Calculated properties

crystal & space group & system & theory & remark & result \\
\hline
Ir$_{3}$Ge & I4/mcm & - & PBEsol & - & N(E) within ~0.4 eV of E$_{F}$ 0.622 states/eV per atom \\
SrAu$_{4}$Sb & F-43m & neutral B in an interstitial position, 24-atom host supercell & HSE06 & - & N(E) within ~0.4 eV of E$_{F}$ 0.238 states/eV per atom \\
ScCoGa$_{3}$ & Pm-3m & neutral missing Co atom, 30-atom host supercell & r2SCAN & - & N(E) within ~0.4 eV of E$_{F}$ 0.445 states/eV per atom \\
corundum-type Ti$_{2}$O$_{3}$ & R-3c & Ge-on-Ti substitution, 1 out of 16 & LDA & - & N(E) within ~0.4 eV of E$_{F}$ 0.512 states/eV per atom \\
Y$_{7}$Pt$_{3}$ & P6$_{3}$mc & neutral C in an interstitial position, 40-atom host supercell & r2SCAN & - & N(E) within ~0.4 eV of E$_{F}$ 1.207 states/eV per atom \\
Mo2 Se8 Ti1 W1 & Imm2, #44 & neutral antisite Mo on the Se sublattice (Mo$_{\mathrm{Se}}$) (site 1 of 4), supercell of 24 atoms & SG4 & doubtful: the cells may differ in a second way, such as a distortion that only some of them made, so their differences needn't come from the stated change & N(E) within ~0.4 eV of E$_{F}$ 0.295 states/eV per atom \\
Hf$_{3}$VS$_{8}$ & P2/m & - & r2SCAN+D3(BJ) & - & N(E) within ~0.4 eV of E$_{F}$ 0.239 states/eV per atom; spin polarization near E$_{F}$ 73.71 %; maximum local spin moment 1.228 μ_B \\
Ba$_{4}$Cu$_{3}$O$_{6}$Se & Im-3m & neutral missing Cu atom, 28-atom host supercell & HSE06 & - & N(E) within ~0.4 eV of E$_{F}$ 0.060 states/eV per atom \\
Ti$_{5}$VN$_{3}$ & Cmmm & Ta-on-vanadium substitution, 1 out of 4 & HSE06 & doubtful: a missing or small moment may come from starting with too little spin, or none & N(E) within ~0.4 eV of E$_{F}$ 0.383 states/eV per atom \\
L21 Co$_{2}$FeSi & - & Al-on-Co substitution, 1 out of 16 & OFR2 & - & N(E) within ~0.4 eV of E$_{F}$ 0.831 states/eV per atom; spin polarization near E$_{F}$ -61.66 %; total magnetic moment per cell 42.2 μ_B; maximum local spin moment 2.860 μ_B \\
Zr$_{5}$Pb$_{3}$Se & P6$_{3}$/mcm & Te-on-Se substitution, 1 out of 4 & LDA & - & N(E) within ~0.4 eV of E$_{F}$ 0.544 states/eV per atom \\
Pt5Ni7 & C2/m & Pd substituting for Ni (site 2 of 3), 1 in 21 & HSEsol & - & N(E) within ~0.4 eV of E$_{F}$ 0.291 states/eV per atom; spin polarization near E$_{F}$ -20.61 %; total magnetic moment per cell 25.38 μ_B; maximum local spin moment 1.221 μ_B \\
Co2Pt3Ni & P1 & - & HSE06 & - & N(E) within ~0.4 eV of E$_{F}$ 0.285 states/eV per atom; spin polarization near E$_{F}$ -10.24 %; maximum local spin moment 2.236 μ_B \\
Cs$_{2}$NaErCl$_{6}$ & Fm-3m & La-on-Er substitution, 1 out of 4 & SOGGA & doubtful: the cells may be in different spin or electronic states, so their differences needn't come from the stated change & N(E) within ~0.4 eV of E$_{F}$ 0.321 states/eV per atom \\
Sc$_{3}$RuAl$_{2}$ & P4/mmm & neutral Sc antisite on the Al site, 24-atom host supercell & TM & - & N(E) within ~0.4 eV of E$_{F}$ 0.573 states/eV per atom \\
AgZn4 & C2/m & - & r2SCAN+D4 & - & N(E) within ~0.4 eV of E$_{F}$ 0.265 states/eV per atom \\
TiCo$_{6}$Al$_{5}$ & Cmmm & neutral missing Al atom (site 2 of 3), 36-atom host supercell & r2SCAN+rVV10 & - & N(E) within ~0.4 eV of E$_{F}$ 0.436 states/eV per atom \\
Ti3TaGa2C2 & P3m1 & N substituting for C (next to 6 Ti), 1 in 8 & r2SCAN & - & N(E) within ~0.4 eV of E$_{F}$ 0.315 states/eV per atom \\
SrRhAuGa$_{2}$ & P4/nmm & neutral Rh antisite on the Au site, 30-atom host supercell & PBEsol & - & N(E) within ~0.4 eV of E$_{F}$ 0.409 states/eV per atom \\
Zr$_{3}$TaN$_{4}$ & R-3m & neutral missing Zr atom (site 1 of 2), 32-atom host supercell & r2SCAN+SOC & - & N(E) within ~0.4 eV of E$_{F}$ 0.269 states/eV per atom \\
SrCaNi4Sn2 & P-6m2 & neutral Sr vacancy, 32-atom cell & rev-vdW-DF2 & - & N(E) within ~0.4 eV of E$_{F}$ 0.682 states/eV per atom \\
RuIr$_{3}$ & I4/mmm & Pd-on-Ru substitution, 1 out of 8 & r2SCAN+rVV10 & - & N(E) within ~0.4 eV of E$_{F}$ 0.845 states/eV per atom \\
B2 CoAl & Pm-3m & Mo-on-Co substitution, 1 out of 16 & r2SCAN+rVV10 & - & N(E) within ~0.4 eV of E$_{F}$ 0.442 states/eV per atom \\
MgTiNi$_{4}$ & F-43m & - & LDA & - & N(E) within ~0.4 eV of E$_{F}$ 0.838 states/eV per atom \\